First-principles data

Zr3ON (space group C2/m, no. 12), (131) facet by r2SCAN meta-GGA → work function 2.83 eV